First-principles data

According to HSE06@PBE, Sr2ZrSnO6 [I4/m] (+0.75% biaxial strain in the (001) plane) has a theoretical E$_{gap}$ of 5.95 eV.
At the DFT-PBEsol level, a sheet of Sn3S4Se2 (+1.5% uniaxial strain in its plane, at right angles to a shortest lattice vector, other dimensions held) shows a theoretical E$_{gap}$ of 0.88 eV.